compound & space group & case & method & remark & result \\
\hline
Zr–O bond cleavage in Zr(OH)3-OZr(OH)3 (a cluster model of ZrO2) by HF2⁻ in aqueous solution & - & no further explicit waters, etchant at 1 mol/L, a path on which the metal first binds the new group & r2SCAN-D4/SMD//B3LYP-D4 & this method missed its lab check; the metal has fewer neighbors than in many solids, so may react far more easily than its film; the metal may hold too few waters; with so few waters the barrier may be far off; ωB97M-V's barriers on metals are below measured ones; forms with a further bridge, which can be much lower, were left out & free energy of activation ΔG_act (25 °C, max. rise from reactants or any prior minimum) 61.5 kJ mol⁻¹; log10 of the reaction rate per bond in 1/s from the Eyring equation at 25 °C with 1 M etchant 2.0 \\
Zn_5 on α-cristobalite SiO2(101) with 4.9 F/nm² & - & unreacted with the surface & rev-vdW-DF2 & the same calculation in r2SCAN+rVV10 missed its lab check; a larger cell may hold a lower, longer shape; the flat form isn't level & flat-lying to heaped or upright conversion energy -0.32 eV \\
non-crystalline In-Ga oxide of metal composition In:Ga = 1:2 & - & H atom (of a hydroxyl; nearest O at 1.007 and 1.53 Å; its O has Ga at 2.09 Å (which has 5 O), In at 2.23 Å (5 O), In at 2.35 Å (6 O)) at interstitial H (charge +1; as a hydroxyl; nearest metals Ga at 2.3 Å, In at 2.4 Å, In at 2.6 Å, Ga at 2.7 Å and In at 2.9 Å) & LAK on r2SCAN geometries & such values missed their lab check, which had only other elements; a learned potential made the glass & ²H NMR quadrupolar coupling parameter C_Q 0.163 MHz; electric-field-gradient (EFG) asymmetry η 0.14 \\
HfS2 & #164 & 1T polytype, in tension along [2-1-10], other stresses relaxed & r2SCAN+rVV10 & - & [01-10] lateral strain at a longitudinal tensile strain of 1% -0.2 %; [01-10] lateral strain at a longitudinal tensile strain of 2.5% -0.5 %; [01-10] lateral strain at a longitudinal tensile strain of 5% -1.0 %; [01-10] lateral strain at a longitudinal tensile strain of 7.5% -1.5 %; [01-10] lateral strain at a longitudinal tensile strain of 10% -2.1 %; [01-10] lateral strain at a longitudinal tensile strain of 12.5% -2.7 % \\
the gas-phase protolysis AlF3 + CH3SH → Al(CH3S)F2 + HF & - & - & ωB97X-D3(BJ) & - & reacting Al-F bond length in reactant 1 1.64 Å; Mayer bond order (MBO) of the reactive Al–F bond in the first reactant 1.15; q_Hirshfeld(Al) in the first reactant 0.86 e; bond distance d(H–S) (reactant 2, reacting bond) 1.34 Å; H–S Mayer bond order in the second reactant (reacting bond) 0.98 \\
ZnTe & #216 & H_i-Cl_Te complex, in its lowest form at each charge & r2SCAN & not checked against measurements & algebraically smallest eigenvalue of Pij, the elastic dipole tensor, in the 0 charge state (positive if the crystal expands) -5.5 eV; intermediate eigenvalue of the elastic dipole tensor in charge state 0 (positive for lattice expansion) -0.5 eV; largest eigenvalue of the defect force-dipole tensor at charge 0 (positive when the defect expands the lattice) 3.0 eV \\
hydroxyl-terminated monoclinic HfO2(-111) with 2.3 terminal and 2.3 bridged OH per nm² & - & band of the symmetric In-C stretch of CH3 bonded to In (one mode per cell) at the reacting site after the step O-H* + InMe3 → O-InMe2* + CH4, 1.3 nm² cell & r2SCAN+rVV10 & such values missed their lab check in r2SCAN+rVV10; noisy force constants; the product may have lower forms & vibrational frequency in the harmonic approximation 472 1/cm; harmonic frequency of the deuterated isotopologue (D replacing H) 428 1/cm \\
aqueous [Bi(C6H4O2)2]⁻ & - & distorted seesaw, singlet, ligand bound by 4 phenolic O; ligand, in any protonation state: catecholate & B3LYP-D4/C-PCM with no outer waters & - & shortest bond length from Bi to the ligand's phenolic O 2.199 Å; longest bond length from Bi to the ligand's phenolic O 2.281 Å \\
hydroxylated (001) surface of monoclinic ZrO2 with 7.5 bridging OH groups per nm² & - & band of the Zr-O stretch of O bonded to Mo and Zr (one mode per cell) at the reacting site after the step O-H* + MoO2Cl2 → O-MoO2Cl* + HCl, 1.1 nm² cell & rev-vdW-DF2 & the product may have lower forms & mean bond length ⟨r⟩ of the stretching bonds 2.328 Å \\
Si–O bond cleavage in SiH3-OH by H2O in the aqueous phase & - & 3 further explicit waters, in pure water, associative path & ωB97M-V/SMD//B3LYP-D4 & this method missed its lab check & electronic energy of the reactant complex relative to the isolated reactants -21.2 kJ mol⁻¹; electronic energy of TS1 (Si–O bond formation and 2 H transfers) relative to the separated reactants 50.2 kJ mol⁻¹; electronic energy of the adduct intermediate relative to the separated reactants 48.7 kJ mol⁻¹; ΔEel(TS2, Si–O cleavage + 2 H transfers) vs. separated reactants 49.2 kJ mol⁻¹; electronic energy of the post-reaction complex with respect to the separated reactants -21.2 kJ mol⁻¹ \\
bare Mo(110) & - & band of the symmetric C-H stretch of CH3 bonded to Si (one mode per cell) at the reacting site before the step F* + SiMe3* → SiMe3F (earlier: SiMe3F dissociates at its bond to F), 1.1 nm² cell & rev-vdW-DF2 & not checked against measurements & infrared band strength per cell for out-of-plane polarisation 9.8 km/mol \\
NiSi2 & Fm-3m & Na migration by the interstitial mechanism & r2SCAN & - & Bader charge on Na at the saddle point 0.74 e; Na magnetic moment at the saddle point 0 μ_B; relaxation volume at the saddle point 21.2 Å³; closest Na-Ni contact in the saddle-point configuration 2.36 Å; closest Na-Si contact in the saddle-point configuration 2.42 Å \\
amorphous In2O3 & - & O atom (bonded to 4 In; 3.20 Å from the defect) at an O vacancy holding two H (charge +2; as one H on metal and a hydroxyl; the missing O was bonded to 4 In; nearest metals In at 2.1 Å, In at 2.1 Å, In at 2.4 Å, In at 2.6 Å and In at 3.5 Å) & HSE06 on r2SCAN geometries & such values missed their lab check; a learned potential made the glass & electric quadrupole coupling constant C_Q of the O-17 nucleus -2.59 MHz \\
AlN(10-10) with 1 ML NH2 atop surface Al and 1 ML H atop surface N (one per site) & - & band of the bend of NH bonded to Al and Hf (mixed with the Hf-N stretch of NH bonded to Al and Hf; the higher in wavenumber of 2 such; one mode per cell) at the reacting site after the step N-H* + HfCl4 → N-HfCl3* + HCl, 0.9 nm² cell & PBEsol & the product may have lower forms & vibrational frequency in the harmonic approximation 971 1/cm \\
CuAu-I ordered InGaAs2 & P-4m2 & Te on As's site next to a vacancy of In, an ordered alloy, in its lowest form at each charge & HSE06 & the spin is unsure; it may have changed its form; not checked against measurements & Fermi level above EV at which the stable charge state changes between 0 and -1, with +2% biaxial strain in the (001) plane 0.237 eV \\
rock-salt MgO & - & V_Mg-Sc_Mg complex, charge +1, spin 1, about C2v symmetry, nucleus: Mg with 6 O at 2.00 to 2.23 Å, 2.23 Å from the atom with the most spin, mean of 2 alike & HSE06 & HSE06, which gave the structure, may spread the hole too far; the isotropic part lacks core polarization & ²⁵Mg HFC principal component Aii (smallest in magnitude) 2.01 MHz; magnesium-25 hyperfine interaction along the principal axis of second-strongest coupling 3.22 MHz; ²⁵Mg principal hyperfine coupling constant of largest magnitude 3.22 MHz \\